Task: estimate the r2SCAN+rVV10 result for a surface O atom (bonded to 2 Al, and to Ge of the adsorbate; 0.1 Å above the adsorbate-free surface's top heavy atom) beside reacted GeCl4 (split into Cl3Ge (on Al and O) and Cl (on Al)) on clean α-Al₂O₃(0001) slab (surface concentration Γ = 0.73 nm⁻²) (remark: other products may be lower).
Answer: minimum bond distance r_min(O–Al) 1.88 Å, max. O-Al bond distance 1.94 Å and length of the O-Ge bond to the adsorbed species 1.76 Å